Calculated properties

Formula	Space group	Case	Functional	Electronic density of states near the Fermi level (within about 0.4 eV) [states/eV per atom]
TiMo3S5Se3	#156	phosphorus at the selenium position (site 3 of 3), 1/9 substitution	r²SCAN+D3(BJ)	0.236
ScHfN2	P4/mmm	Pb substituting for Hf, 1 in 8	PBEsol	0.195